[DFT (PBEsol)] 5-atom Pd cluster on θ-TaN(0001) with a full layer of NH in the sites of the next N, lowest total energy among the structures sampled, no cluster-surface reaction (remark: the same calculation in r2SCAN+rVV10 missed its lab check; rests on an intact structure that is metastable against reacting with the surface; an idealized termination): E_frag (3 + 2 atoms, fragments adsorbed) = 2.78 eV